Simulation summary

Compound, Symmetry, Case, Theory, Result
La8Rh5Co, #82, "Ag-on-Rh substitution (Ag_Rh) (site 1 of 2), substituted fraction x = 1/10", r2SCAN+SOC, density of states within about 0.4 eV of the Fermi energy 0.598 states/eV per atom
Sc4ZnS2, #11, "Cl-on-S substitution (Cl_S), substituted fraction x = 1/8", PET-MAD-S 1.6 (machine-learned potential), ΔE_sub 1.5 eV
RhPt, P4/nmm, "(101) surface, 10.2 Å film", r2SCAN+SOC, workfunction 5.2 eV
MgCdZn6S8, P-42m, "neutral S vacancy (next to 1 Mg and 3 Zn), 32-atom cell, from the pure elements", r2SCAN meta-GGA, E_form 4.2 eV